Computed values

| Compound | Symmetry | Theory | Result |
|---|---|---|---|
| orthorhombic CaMgNp2O8 | Cmmm | r2SCAN+U | electric field gradient Vzz at Ca 3.32 ×10²¹ V/m²; quadrupole asymmetry parameter for calcium 0.41; magnitude of CQ(Ca) 3.28 MHz; highest nuclear quadrupole resonance frequency of calcium 0.690 MHz; electric field gradient Vzz at Mg -0.27 ×10²¹ V/m²; quadrupole asymmetry parameter for magnesium 0.87 |
| tetragonal K7Au3O2 | I4/mmm | DFT-r2SCAN | average Bader charge of K 0.78 e; average Bader charge of Au -0.84 e; average Bader charge of O -1.48 e |
| orthorhombic CuRhSnS4 | Imma | DFT-HSE06 | calculated band gap Eg 1.6 eV |
| VPt6Zn | P4/mmm | DFT-r2SCAN | magnitude of the V spin magnetic moment with spin-orbit coupling 1.24 μ_B |